Computed values

formula	system	theory	remark	O 1s binding energy (referenced to the vacuum level of the adsorbate-free surface, calibrated to one measured line) [eV]	ΔE_B(O 1s) relative to the substrate line [eV]	O 1s core-level shift excluding final-state screening, relative to the same line of the substrate [eV]	final-state term of ΔE_B(O 1s) relative to the substrate peak [eV]
pristine monoclinic HfO2(001)	surface O atom (bonded to 3 Hf; 2.7 Å below the adsorbate-free surface's top heavy atom) beside intact adsorbed SiMe3(NMe2), adsorbate coverage of 0.95 per nm²	r²SCAN ΔSCF on r²SCAN+rVV10 geometries	its lab check passed, but had no case like this; the surface is metastable, as it has a lower form; a bond of the surface opens	535.72	-0.32	-0.35	0.03